compound	space group	functional	remark	ω_max(Γ) [cm-1]
Ge3 Se1 Sn2 Te4	Imm2	PET-OMat-S (machine-learned potential)	without LO-TO splitting	168
Cl1 Sc1 Se1	Pmmn	PET-MAD-S 1.6+D3(BJ) (machine-learned potential)	without LO-TO splitting	323
HfPtPd2	Cmcm	PBEsol	without LO-TO splitting	213
C1 N1 Nb1 Ti1	I41md	PBEsol	without LO-TO splitting	667
As1 Bi1 Hf4 P2	P-6m2	MACE-MPA-0 (machine-learned potential)	without LO-TO splitting	343
Al4 Cu7 Ga1	P-1	PET-OMat-S (machine-learned potential)	without LO-TO splitting	340
La4 Sr1	I4/mmm	PET-OMat-S (machine-learned potential)	without LO-TO splitting	93
Ba1 Bi1 Cd1 P1 Sr1	Cmc21	PET-OMat-S (machine-learned potential)	without LO-TO splitting	230
Ga4 Mg1 Sr1	P6/mmm	SevenNet-0 (machine-learned potential)	without LO-TO splitting	134
Mn3 Nb2 Ti1	P4/mmm	PBEsol	without LO-TO splitting	331
Au3 Pd4 Ta2	C2/m	PBEsol	without LO-TO splitting	201
Mn4 Nb1 Zr1	P-3m1	PBEsol	without LO-TO splitting	317